When Ti3Mo3Al2 [R32, No. 155] is calculated with LDA, the near-Fermi-level density of states (DOS, window half-width ≈ 0.4 eV) is 1.103 states/eV per atom.